| Crystal | Symmetry | System | Method | Remark | Result |
|---|---|---|---|---|---|
| Ge-Si bond oxidation of the SiGe model cluster GeH(SiH3)2-SiH3 by aqueous peroxyacetic acid/HF | - | 3 extra waters included explicitly, relative to the preassociated etchant at 1 M, single-step oxidation path | PBE0-D3(BJ)/SMD//B3LYP-D4 | this method missed its lab check; ωB97M-V's barriers for Ge and SiGe are far above those from measured etch rates | activation free energy at 25 °C (largest rise from the reactants or any earlier minimum) 103.7 kJ/mol; log10 of the pseudo-first-order Eyring rate constant per bond in s⁻¹ at 25 °C and 1 mol/L preassociated etchant -5.4 |
| H-transfer step from adsorbed CH3C(CH)(CH3)NH2 to the W(110) surface, CH3C(CH)(CH3)NH2* → CH3C(C)(CH3)NH2* + H* | - | - | optB88-vdW//rev-vdW-DF2 | not checked against measurements | surface reaction energy ΔE, each adsorbate in its own cell -0.69 eV |
| gaseous Mo(CO)4(py) | - | name: tetracarbonyl(pyridine)molybdenum | G0W0@ωB97X-D3(BJ)//ωB97X-D3(BJ) | not checked against measurements | binding energy of occupied level 13 counted down from the HOMO, degenerate levels counted once 15.1 eV; binding energy of occupied level 14 counted down from the HOMO, degenerate levels counted once 15.3 eV; binding energy of occupied level 15 counted down from the HOMO, degenerate levels counted once 15.9 eV; binding energy of occupied level 16 counted down from the HOMO, degenerate levels counted once 17.2 eV; binding energy of occupied level 17 counted down from the HOMO, degenerate levels counted once 17.2 eV; binding energy of occupied level 18 counted down from the HOMO, degenerate levels counted once 17.4 eV |
| zinc- and hafnium-codoped wurtzite AlN, with 8.33% and 8.33% of cation sites occupied, respectively | - | (0001) film with εxx = εyy = -3% in the film plane, one Al40Zn4Hf4N48 SQS supercell, all dipoles reversed together via the layered hexagonal structure | LDA | not checked against measurements | polarisation switching barrier 572.2 meV per formula unit; total energy change on polarization reversal with the dopant configuration frozen 5.1 meV per formula unit; half the switched polarization along c 143.9 μC cm⁻² |
| the aqueous cleavage of the Si-Si bond of SiH(OH)2-SiH3 (a cluster model of silicon) by F⁻ with NH4⁺ | - | 3 further explicit waters, etchant at 1 mol/L, its parts already together, associative path | r2SCAN-D4/SMD//B3LYP-D4 | this method missed its lab check | activation free energy at 25 °C (largest rise from the reactants or any earlier minimum) 46.8 kJ/mol; log10 of the pseudo-first-order Eyring rate constant per bond in s⁻¹ at 25 °C and 1 mol/L preassociated etchant 4.6 |
| amorphous InGaZnO_x (In/Ga/Zn molar ratio 2/3/1) | - | In atom (bonded to 5 O at 2.04 to 2.27 Å), defect-free, melt-quenched sample 6 | HSE06 on r2SCAN geometries | such values missed their lab check, which had only other elements; a learned potential made the glass | ¹¹⁵In NMR quadrupolar coupling parameter C_Q -313 MHz |
| C-type Y2O3 | - | nitrogen–nitrogen defect pair (N_{O}–N_{O}), most stable configuration of each charge state | HSE | depends on the cell's size; the supercell may bias an open shell's anisotropy; its two charges lie on unlike sites or axes; not checked against measurements | (+4/+3) charge transition level above the VBM at -1.5% hydrostatic volume change 0.778 eV; (+4/+3) charge transition level above the VBM at +1.5% hydrostatic volume change 0.864 eV; ε(+4/+3) − E_VBM at -2% (001) biaxial strain, lowest-energy orientation 0.670 eV; ε(+4/+3) − E_VBM at +2% (001) biaxial strain, lowest-energy orientation 0.866 eV; CTL (+4/+3) from the valence band edge at -1% strain, [110] uniaxial loading, most favourable orientation 0.808 eV; CTL (+4/+3) from the valence band edge at +1% strain, [110] uniaxial loading, most favourable orientation 0.851 eV |
| a CuInP2S6-type monolayer of CuSbP2S6 | - | in a form with no polar shift, on its own relaxed lattice | GGA-PBEsol | not checked against measurements | energy difference from the polar phase 190.79 meV per 10-atom cell |
| single W adatom on 3% biaxially tensile-strained Au(111) | - | - | transition-state theory on r2SCAN+rVV10 | not checked against measurements; the adatom is metastable, as it's lower once it enters or rearranges the surface | hopping rate per path in the easiest direction at 25 °C 4e+08 s⁻¹; hopping rate per path in the easiest direction at 100 °C 2.4e+09 s⁻¹; hopping rate per path in the easiest direction at 250 °C 1.9e+10 s⁻¹; hopping rate per path in the easiest direction at 400 °C 5.9e+10 s⁻¹ |
| amorphous InGaZnO_x (In/Ga/Zn molar ratio 3/2/1) | - | O atom (bonded to 2 In, 1 Ga and 2 Zn at 1.97 to 2.62 Å), defect-free, melt-quenched sample 6 | r²SCAN | such values missed their lab check; a learned potential made the glass | ¹⁷O NMR quadrupolar coupling parameter C_Q 2.74 MHz; quadrupole asymmetry parameter η 0.33 |
| amorphous GaZnO_x (Ga/Zn = 1/1) | - | Zn atom (bonded to 4 O; 2.76 Å from the defect) at an O vacancy holding one H (charge -1; as H on metal; the missing O was bonded to 2 Ga and 2 Zn; nearest metals Ga at 1.7 Å, Zn at 2.1 Å, Ga at 2.3 Å, Zn at 2.4 Å and Zn at 2.8 Å) | r²SCAN | such values missed their lab check; a learned potential made the glass; it may ionize in a larger cell; metals trap two of the electrons | ⁶⁷Zn NQCC (C_Q) -14.1 MHz; quadrupole asymmetry parameter η 0.41 |
| reaction Al(C2H5)(EtCp)* → Al(C2H5)* + (EtCp)* on Al/Ru-terminated RuAl(110) | - | - | harmonic transition-state theory on rev-vdW-DF2 | this method missed its lab check on barriers | log10 of the reverse rate coefficient in s⁻¹ per surface site at 300 °C, for unit coverages of the reacting species 6.9 |
| As dangling bond backed by two Ga and one As, near the Al2O3/As-terminated GaAs(001) interface | - | 1.2 Å into the GaAs from interface 1, the upper As-terminated (001) face of GaAs against Al2O3, total charge 0, reaction: As• + HF → As-F + H | LC-ωPBE | one path at one site in one model; the dangling bond's spin starts on another atom; the released atom ends up bonded, not free; an end point may not be fully relaxed; more than one step, with one saddle converged; the path dips below its end; not checked against measurements | energy of the transition state relative to the final state 1.19 eV |
| hexagonal La2O3(0001), originally bare, with an adsorbed HF density of 5.8 nm⁻² | - | reaction HF(g) → HF(surface, split or whole), surface area of 1.20 nm² per cell | r2SCAN+rVV10 | not checked against measurements; a rebuilt layer, which a real surface needn't reach | ΔEr averaged over coverage from 0 to this value -2.57 eV; average reaction energy from 3.3 per nm² to this coverage -2.90 eV |
| O_i near the interfaces of the HfO2/SiO2/Si(110) stack | - | 2.3 Å into the amorphous HfO2 from interface 3, the second interface of SiO2 with HfO2, bonded to 3 Hf + 1 O at charge 0, bonded to 2 Hf at charge -2, Fermi level at the VBM of Si, against O2 molecules | HISS | one site in one model; not converged with the cell's size; not checked against measurements | ΔEf, charge state -2 0.02 eV |
| HfSiO4 | I41/amd | P on Si's site next to Si on Hf's site, charge +1, Cs symmetry, local vibrational mode: the 2nd highest of 2 | r²SCAN | its lab check passed, but had no case like this; the structure may be metastable in r2SCAN; may lie within the host's longitudinal optical band | harm. freq. 1144 cm⁻¹ |